DFT results

Ta13W3 (space group Amm2)
functional: DFT-r2SCAN
net magnetic moment: 0.0 μB/atom